Silver at the palladium position in rhombohedral Pd2SbSn4 (R-3m) (substitution level 1/8) was studied in r2SCAN meta-GGA, where its a-axis lattice constant equals 4.519 Å, its c equals 29.04 Å, its average distance from the impurity site to the 8 nearest atoms equals 2.915 Å and its change in cell volume per atom equals 1.373 %.

Within r2SCAN meta-GGA, neutral antisite arsenic on the phosphorus sublattice (site 3 of 4) in rhombohedral Al2AsP (R3m) (48-atom supercell) is found to have a computed width of the largest electronic gap close to EF of 1.634 eV and a computed energy gap between occupied and unoccupied states of 1.634 eV.

Within DFT (PBEsol), a (1 1 0)-oriented orthorhombic CoNiSi surface (Pnma) (film thickness 7.3 Å) is found to have a computed bandgap of 0.00 eV.

Within r2SCAN meta-GGA, orthorhombic AsBiS3 (Pnma) (remark: doubtful: it includes the strain energy of another functional's geometry) is found to have an enthalpy of formation of -0.25 eV/atom.

Within N12, neutral antisite iridium on the aluminum sublattice in tetragonal Al2CuIr2NiZr2 (P-4m2) (32-atom supercell, elemental reference states) (remark: doubtful: it includes the strain energy of another functional's geometry) is found to have a defect formation enthalpy ΔHf of 1.33 eV.

Magnesium at the zinc position (next to 3 Pt and 5 Zn) in triclinic Ca3Pt4Zn7 (P-1) (substitution level 1/14) was studied in r²SCAN+SOC, where its electronic density of states near the Fermi level (within about 0.4 eV) equals 0.368 states/eV per atom.

Within DFT-LDA, a (1 0 0)-oriented orthorhombic CdHg4S2Se3 surface (Imm2) (film thickness 4.3 Å) is found to have a computed bandgap of 1.19 eV.

Within rVV10, a neutral sulfur self-interstitial in trigonal Nb2PtS8Ti (P3m1) (36-atom supercell) is found to have an electronic density of states near the Fermi level (within about 0.4 eV) of 0.411 states/eV per atom.